Simulation summary

* HfNbC₂ in P4/mmm, -1.6% (100) biaxial strain: WC DOS within ~0.2 eV of EF 0.300 states/eV per atom, Fermi-surface average of vF 7.070 10⁵ m/s
* In₄TeSe₂S in R3m: PBE+D3(BJ) volume 29.8 A^3/atom
* CrNbC₂ in P6̄m2: PBE mass density 7.026 g/cm³, mean nearest-neighbour (NN) spacing 2.119 Å, lattice parameter a 2.902 Å, lattice parameter c 5.474 Å, ⟨d⟩ from the Cr site to its 6 NNs 2.071 Å
* Mg₂Cd₃Zn₃O₈ in P3m1: PBE0@PBE calculated band gap Eg 2.39 eV
* Ge13Si in R3m, +1.5% biaxial strain in the (10-10) plane: PBEsol0 calculated minimum direct band gap 1.112 eV
* AgSbZr2O6 in P4/mmm: PBE enthalpy of formation -2.08 eV atom⁻¹
* K₂Be₂AsSb in P6̄m2: PBEsol (remark: without LO-TO splitting) top zone-centre optical mode 586 cm^-1
* PbSi₃C in C2/m: rev-vdW-DF2 volume 18.5 A^3/atom